HSE06 hybrid DFT gives a neutral vacancy on the aluminum sublattice (site 2 of 6) in Al6P2As3Sb (space group Pmm2) (supercell of 24 atoms) a calculated widest gap near the Fermi level of 1.040 eV and a calculated gap between filled and empty levels of 0.000 eV.

DFT (PBEsol) predicts that MoMn2B4 (space group Immm) has a volume of 8.3 Å³ per atom.